With unimolecular rate theory on ωB97M-V//PBE0-D3(BJ), we obtain for gaseous CH3N(CH3)CHO (10 Pa in 100 Pa of N2) (remark: this method missed its lab check on main-group rates; faster routes may be missing) a log10 of the total one-step unimolecular decomposition rate in s⁻¹ (100 °C) of -33.5, a log10 of the total one-step unimolecular decomposition rate in s⁻¹ (200 °C) of -23.4, a log10 of the total one-step unimolecular decomposition rate in s⁻¹ (300 °C) of -16.8, a log10 of the total one-step unimolecular decomposition rate in s⁻¹ (400 °C) of -12.2 and a temperature at which the total one-step unimolecular decomposition rate reaches 0.01 s⁻¹ of 775 °C.